First-principles data

free-standing Hf₀.₅Zr₀.₅O₂ slab (parent phase: polar orthorhombic Pca21, orientation: (001), cation layers: 8), polar axis along c, alternating Hf/Zr layers, uptake of 2 H₂O per 26 Å² on each face, face polarity labels taken from the as-cut slab by r2SCAN+rVV10 (remark: not checked against measurements; the film left that phase as it relaxed, and what it became depends on the search) => excess stress per surface in the direction of the 5.04 Å cell edge (positive values tensile) -8.97 N/m, half the slab's total excess 2D stress perpendicular to the 5.04 Å lattice vector (tensile positive) -9.12 N/m, abs. excess shear stress (per face, along the 5.04 Å cell axis) 0.00 N/m